Calculated properties

formula & case & method & remark & result \\
\hline
Nb on Al's site in a stack of amorphous Al$_2$O$_3$ between Ru(0001) electrodes & distance to the outermost electrode plane 2.1 Å, interface 1, neighbours: 3 O, 2 Ru, sheet density 10.5×10¹³ cm⁻² & r2SCAN & one site in one model; not checked against measurements & formation energy at the electrode's Fermi level (against bcc Nb and fcc Al) 1.52 eV \\
substitutional Nb_Hf in a Mo(110)/m-HfO$_2$(010)/Mo(110) stack with 5.6 excess O atoms per nm² & in m-HfO$_2$, 10.5 Å from the outermost atomic plane of the electrode at interface 2, coordinated by 7 O, 9.4×10¹³ cm⁻² & LAK & one site in one model; not checked against measurements & formation energy at the electrode's Fermi level (against bcc Nb and hcp Hf) 3.22 eV \\
magnesium on hafnium's site in a stack of monoclinic HfO$_2$(010) sandwiched between TiN(001) electrodes with 7.5 more oxygen atoms per nm² & in m-HfO$_2$, 3.1 Å from the outermost atomic plane of the electrode at interface 1, coordinated by 7 O, 9.4×10¹³ cm⁻² & HSE06 & one site in one model; includes a wider rearrangement of the stack; far spins add noise; a hybrid's energy for a metal is a doubtful reference; not checked against measurements & formation energy at the electrode's Fermi level (against hcp Mg and hcp Hf) 3.09 eV \\